crystal; case; functional; remark; ΔE‡ from the separately adsorbed reactants [eV]
CH2CHCCH2* + O* → CH2CCHCH* + OH* step on the (10-15) surface of Ru; -; rev-vdW-DF2; this method missed its lab check; 1.50
the reaction tmeda* + O* → CH3N(CH3)CH2CHN(CH3)CH3* + OH* on Co(0001); tmeda: tetramethylethylenediamine; r2SCAN+rVV10//rev-vdW-DF2; "the same calculation in rev-vdW-DF2 missed its lab check; a lower path, on which other bonds change too, may exist"; 1.32